{"formula": "IrUSi3", "sg": "I4mm, no. 107", "case": "(1 0 0) surface, 4.1 Å thick", "xc": "PBEsol", "surface energy per unit area [J/m2]": 1.62}
{"formula": "Ta3Mo4Cr", "sg": "P4/mmm", "case": "(110) surface, 4.5 Å film", "xc": "HSEsol", "remark": "doubtful: it includes the strain energy of another functional's geometry", "surface energy per unit area [J/m2]": 3.22}